Computed values

AgCu in Pmma was studied in DFT-PBEsol (remark: without LO-TO splitting), where its highest zone-center phonon frequency equals 209 cm-1. Li2PbF6 in P-31m was studied in DFT-r2SCAN (remark: without LO-TO splitting), where its highest zone-center phonon frequency equals 516 cm-1. Within DFT-r2SCAN, Cu3AsTe4 in I-42m (-2% uniaxial strain along [100]) (remark: without LO-TO splitting) is found to have a highest zone-center phonon frequency of 194 cm-1. MgLaScCd in F-43m (-1% uniaxial strain along [100]) was studied in DFT-HSE06 (remark: without LO-TO splitting), where its highest zone-center phonon frequency equals 214 cm-1. Within r²SCAN+D3(BJ), CdAl2SnO6 in P-3m1 (remark: without LO-TO splitting) is found to have a highest zone-center phonon frequency of 932 cm-1. Al2In2NAsSb2 in Fmm2 was studied in MACE-MPA-0 (machine-learned potential) (remark: doubtful: it relaxed to a cell whose proportions differ from the given one's by over 8%; without LO-TO splitting), where its highest zone-center phonon frequency equals 569 cm-1. Within DFT-r2SCAN, FrLuS2 in P6_3/mmc (on the lattice of FrLuSe2) (remark: without LO-TO splitting) is found to have a highest zone-center phonon frequency of 256 cm-1. WAl in Fd-3m was studied in DFT-PBEsol (remark: without LO-TO splitting), where its highest zone-center phonon frequency equals 353 cm-1. Within DFT-r2SCAN, ordered Pd2In0.5Ga0.5Al2 in C2/m (-3% uniaxial strain along [001]) (remark: without LO-TO splitting) is found to have a highest zone-center phonon frequency of 338 cm-1. Within BLYP, InAlP2 in P-4m2 (remark: without LO-TO splitting) is found to have a highest zone-center phonon frequency of 402 cm-1. K2HfH6 in P-62m (+1.5% biaxial strain in the (0001) plane) was studied in DFT-r2SCAN (remark: without LO-TO splitting), where its highest zone-center phonon frequency equals 1399 cm-1. Ta3Ga2 in P4/mbm was studied in PET-OMAD-S (machine-learned potential) (remark: without LO-TO splitting), where its highest zone-center phonon frequency equals 305 cm-1. CSe2 in Pa-3 was studied in vdW-DF2 (remark: without LO-TO splitting), where its highest zone-center phonon frequency equals 1207 cm-1. Na2KPS4 in I-42m was studied in DFT-PBEsol (remark: without LO-TO splitting), where its highest zone-center phonon frequency equals 531 cm-1. FeNbO4 in Pnc2 was studied in DFT-HSE06 (remark: not the ground state; without LO-TO splitting), where its highest zone-center phonon frequency equals 861 cm-1. Experiment gives FeNbO4 (monoclinic, P2/c) a highest zone-centre phonon of 818 cm⁻¹ (Ag, highest Raman-active mode, Raman spectroscopy). ZnInF6 in R-3 was studied in DFT-HSE06 (remark: without LO-TO splitting), where its highest zone-center phonon frequency equals 563 cm-1. Ti6BAs2 in P-62m was studied in MACE-MPA-0 (machine-learned potential) (remark: without LO-TO splitting), where its highest zone-center phonon frequency equals 391 cm-1. MgLiCuSnS4 in I-4 was studied in SevenNet-l3i5 (machine-learned potential) (remark: without LO-TO splitting), where its highest zone-center phonon frequency equals 357 cm-1. Within Stillinger-Weber (force field), Cd4S3Se in Cm (remark: without LO-TO splitting) is found to have a highest zone-center phonon frequency of 376 cm-1. ε-Ni3N was studied in PET-OMAD-S (machine-learned potential) (remark: without LO-TO splitting), where its highest zone-center phonon frequency equals 627 cm-1. Within DFT-PBEsol, Ra2LaFeO6 in Fm-3m (remark: not the ground state; without LO-TO splitting) is found to have a highest zone-center phonon frequency of 690 cm-1. Within DFT-PBEsol, AlP in P42/mnm (-1.5% biaxial strain in the (100) plane) (remark: without LO-TO splitting) is found to have a highest zone-center phonon frequency of 468 cm-1. Within DFT-r2SCAN, K3NaTe4O10 in Pm (remark: without LO-TO splitting) is found to have a highest zone-center phonon frequency of 826 cm-1. Within DFT-PBEsol, WC in Fm-3m (remark: without LO-TO splitting) is found to have a highest zone-center phonon frequency of 422 cm-1.